| crystal | space group | case | method | remark | result |
|---|---|---|---|---|---|
| ScAl | Pm-3m | vacancy-assisted bismuth migration, Al-site substitutional–vacancy pair, vacancy also on the Al site | r2SCAN meta-GGA | not checked against measurements; the whole cell distorts, so it may depend on the cell's size; an upper bound; activation energies built on it missed their lab check | activation energy for migration in three dimensions 2.69 eV; maximum saddle-point energy of the dopant-moving jumps, with the lowest dopant–vacancy pair as zero 1.94 eV |
| platinum dialuminide | Fm-3m | vacancy-assisted indium migration, Al-site substitutional–vacancy pair, vacancy also on the Al site | PBEsol on r2SCAN geometries | not checked against measurements; activation energies built on it missed their lab check | activation energy for migration in three dimensions 0.93 eV; maximum saddle-point energy of the dopant-moving jumps, with the lowest dopant–vacancy pair as zero 0.69 eV |
| diffusion of the interstitial C along the Σ3 (111)[1-10] symmetric tilt grain boundary in fluorite NiSi2 | - | - | DFT (PBEsol) | not checked against measurements; some host atoms leave their sites in the lowest form | activation energy for migration along [1-10] 0.91 eV; activation energy for migration along [11-2] 0.91 eV; excess migration barrier over bulk for the easiest direction 0.41 eV; migration barrier in the easiest direction minus the bulk's, plus the segregation energy -1.13 eV |
| IrAl | Pm-3m | Cd migration by the vacancy mechanism, on Al's site, paired with a vacancy of Al | PBEsol on r2SCAN geometries | not checked against measurements; activation energies built on it missed their lab check | activation energy for migration in three dimensions 2.31 eV; maximum saddle-point energy of the dopant-moving jumps, with the lowest dopant–vacancy pair as zero 2.31 eV |
| diffusion of the pair of substitutional Sb and a vacancy on Si sites in bulk fluorite CoSi2 | - | - | RPBE | not checked against measurements | migration barrier E_m 1.55 eV |
| zirconium disilicide | Cmcm | vacancy-assisted antimony migration, on Si's site, paired with a Si vacancy, axes c < a < b | PBEsol on r2SCAN geometries | not checked against measurements; activation energies built on it missed their lab check | activation energy for migration within the (010) plane 0.93 eV; E_m (3D), upper bound 2.40 eV; maximum saddle-point energy of the dopant-moving jumps, with the lowest dopant–vacancy pair as zero 0.65 eV |
| diffusion of the pair of substitutional As and a vacancy on Si sites along the (103)[010] symmetric tilt grain boundary in C11b WSi2 | - | - | r2SCAN meta-GGA | not checked against measurements | activation energy for migration along [010] 1.76 eV; activation energy for migration along [-301] 2.26 eV; excess migration barrier over bulk for the easiest direction 0.76 eV; migration barrier in the easiest direction minus the bulk's, plus the segregation energy -0.47 eV |
| iridium dioxide | P42/mnm | Rh_{i} diffusion | RPBE on r2SCAN geometries | not checked against measurements | E_m along [001] 0.19 eV; activation energy for migration in three dimensions 1.67 eV; formation energy of the highest transition state for Rh migration, referenced to bulk Rh 5.17 eV |
| nickel | Fm-3m | migration of the Ag_{Ni}–V_{Ni} pair, path: the lowest for long-range travel | DFT (PBEsol) | - | diffusion barrier 1.25 eV |
| diffusion of the Co self-interstitial along the coincidence interface of B20 CoSi(001) with Ti(0001) | - | matched at 6:15 surface cells, rotated by 0°, Ti strained by 3.4% and -0.5% | r2SCAN meta-GGA | this method missed its lab check; an idealized interface; the host has moments that may be an artifact; not relaxed in its magnetic state; r2SCAN probably overstates its magnetism; may not be fully relaxed; the interface was relaxed in a higher electronic state | activation energy for migration along [100] 1.72 eV; activation energy for migration along [010] 1.86 eV; excess migration barrier over bulk for the easiest direction 0.33 eV; migration barrier in the easiest direction minus the bulk's, plus the segregation energy -4.40 eV |
| rhombohedral lanthanum aluminum oxide | - | Be_{i} diffusion, path: the lowest for long-range travel, charge +2 | r2SCAN meta-GGA | not checked against measurements | diffusion barrier 1.11 eV |
| hexagonal La2O3 | P-3m1 | Pt migration by the interstitial mechanism, path: the lowest for long-range travel within one plane, charge +2 | HSE06 hybrid DFT | not checked against measurements | diffusion barrier 2.01 eV |
| scandium trialuminide | Pm-3m | vacancy-assisted potassium migration, Al-site substitutional–vacancy pair, vacancy also on the Al site | RPBE on r2SCAN geometries | not checked against measurements; activation energies built on it missed their lab check | activation energy for migration in three dimensions 1.65 eV; maximum saddle-point energy of the dopant-moving jumps, with the lowest dopant–vacancy pair as zero 1.65 eV |
| diffusion of the pair of substitutional Cl and a vacancy on Si sites along the (011) twin boundary in C54 TiSi2 | - | conventional cell with a the shortest and c the longest edge | DFT (PBEsol) | not checked against measurements | activation energy for migration along [100] 2.44 eV; activation energy for migration along [01-1] 2.02 eV; excess migration barrier over bulk for the easiest direction 0.83 eV; migration barrier in the easiest direction minus the bulk's, plus the segregation energy -0.18 eV |
| diffusion of the Ni vacancy along the coincidence interface of NiAl(110) with N-terminated wurtzite AlN(000-1) | - | matched at 8:11 surface cells, rotated by 12.4°, AlN strained by 3.7% and -2.7% | RPBE | the same calculation in r2SCAN missed its lab check; an idealized interface | activation energy for migration along [001] 2.19 eV; activation energy for migration along [1-10] 2.19 eV; excess migration barrier over bulk for the easiest direction -0.19 eV; migration barrier in the easiest direction minus the bulk's, plus the segregation energy -1.36 eV |
| TiAlN2 | I41/amd | Nb_{i} diffusion, ordered phase of the alloy | PBEsol on r2SCAN geometries | not checked against measurements; a lower path may be missing | activation energy for migration in three dimensions 3.23 eV; formation energy of the highest transition state for Nb migration, referenced to bulk Nb 11.59 eV |
| diffusion of the pair of substitutional Si and a vacancy on Hf sites in bulk monoclinic HfO2 | - | charge -4 | DD-PBE0 | the same calculation in r2SCAN missed its lab check; no finite-size charge correction | migration barrier E_m 4.28 eV |
| WC | P-6m2 | La migration by the vacancy mechanism, on W's site, paired with a vacancy of W | PBEsol on r2SCAN geometries | not checked against measurements; activation energies built on it missed their lab check | activation energy for migration within the (001) plane 5.30 eV; E_m (3D), upper bound 5.30 eV; maximum saddle-point energy of the dopant-moving jumps, with the lowest dopant–vacancy pair as zero 1.42 eV |
| tantalum monocarbide | Fm-3m | vacancy-assisted sodium migration, Ta-site substitutional–vacancy pair, vacancy also on the Ta site | optB86b-vdW on r2SCAN geometries | not checked against measurements; activation energies built on it missed their lab check | activation energy for migration in three dimensions 5.34 eV; maximum saddle-point energy of the dopant-moving jumps, with the lowest dopant–vacancy pair as zero 3.19 eV |
| OsAl | Pm-3m | vacancy-assisted ruthenium migration, Al-site substitutional–vacancy pair, vacancy also on the Al site | r2SCAN meta-GGA | not checked against measurements; an upper bound; activation energies built on it missed their lab check | activation energy for migration in three dimensions 4.49 eV; maximum saddle-point energy of the dopant-moving jumps, with the lowest dopant–vacancy pair as zero 2.11 eV |
| palladium adatom on the Si termination of MnP-type PdSi(100) | - | ideal bulk termination | r2SCAN meta-GGA | this method missed its lab check on pure metals' adatoms; its lowest form is Pd on Si's site plus Si adatom; a lower path may exist; a lower form of the defect may exist; may not be converged with the cell's size; another, rearranged cut of this plane is lower; this ideal face wouldn't be stable in equilibrium | E_m (⊥ [010]) 0.65 eV; activation energy for diffusion perpendicular to [010] (formation + migration), stoichiometric crystal at 300 °C 1.00 eV; migration energy barrier E_m across [010] with respect to the path's lowest metastable configuration 0.45 eV; saddle-point energy for hopping across [010], referenced to the unreconstructed defect 0.45 eV |
| TaSi2 | P6222 | Pd migration by the vacancy mechanism, on Ta's site, paired with a vacancy of Ta | r2SCAN meta-GGA | not checked against measurements; an upper bound; activation energies built on it missed their lab check | activation energy for migration in three dimensions 5.46 eV; maximum saddle-point energy of the dopant-moving jumps, with the lowest dopant–vacancy pair as zero 4.91 eV |
| niobium subnitride | P-31m | vacancy-assisted cadmium migration, Nb-site substitutional–vacancy pair, vacancy also on the Nb site | PBEsol on r2SCAN geometries | not checked against measurements; activation energies built on it missed their lab check | activation energy for migration within the (001) plane 3.44 eV; E_m (3D), upper bound 3.81 eV; maximum saddle-point energy of the dopant-moving jumps, with the lowest dopant–vacancy pair as zero 0.92 eV |
| niobium diboride | P6/mmm | Re_{i} diffusion | optB86b-vdW on r2SCAN geometries | not checked against measurements | activation energy for migration within the (001) plane 2.97 eV; E_m (3D), upper bound 3.52 eV; formation energy of the highest transition state for Re migration, referenced to bulk Re 11.53 eV; relative energy of the true interstitial configuration, referenced to the most stable configuration with the atom on a host site 2.95 eV; direct interstitial hopping barrier (no intermediate substitutional configuration) 0.14 eV |